Computed values

Compound; Symmetry; Case; Method; Remark; Result
ordered Ta0.5Nb0.5; R-3m, rhombohedral; -; OFR2; -; "density of states within about 0.4 eV of the Fermi level 0.932 states/eV per atom; energy of mixing from Nb and Ta in the Fd-3m structure -26.34 meV/atom"
Heusler AlCu2Hf; -; Zn on the Cu site, 1 in 16; r2SCAN+SOC; -; density of states within about 0.4 eV of the Fermi level 0.295 states/eV per atom
Al3NbRu6Ti2; C2/m, monoclinic; neutral Ru monovacancy (next to 4 Al, 2 Nb and 2 Ti), 24-atom cell; r2SCAN; -; density of states within about 0.4 eV of the Fermi level 0.615 states/eV per atom
Co2Fe8Ni5Pt; I-42m, tetragonal; middle pair; PBEsol; -; "density of states within about 0.4 eV of the Fermi level 1.032 states/eV per atom; spin polarisation near the Fermi level -21.48 %; net spin moment of the cell 53.94 μB; largest spin moment on one atom 2.630 μB; interaction energy of the pair (negative for attraction) -0.049 eV"
Zr4InN3; P63/mmc; C substituting for N (site 2 of 2), 1 in 18; r2SCAN; -; density of states within about 0.4 eV of the Fermi level 0.262 states/eV per atom
MnCo2Ga4; P4/mmm; neutral Mn vacancy, 28-atom cell; r2SCAN+rVV10; doubtful; "density of states within about 0.4 eV of the Fermi level 0.488 states/eV per atom; largest spin moment on one atom 3.326 μB"
MoReS8W2; Imm2, orthorhombic; neutral Mo self-interstitial, 24-atom cell; r2SCAN; doubtful: the cells may differ in a second way, such as a distortion that only some of them made, so their differences needn't come from the stated change; density of states within about 0.4 eV of the Fermi level 0.301 states/eV per atom
GeHf3Nb3Si2; P-62m, hexagonal; -; PBEsol; -; density of states within about 0.4 eV of the Fermi level 0.578 states/eV per atom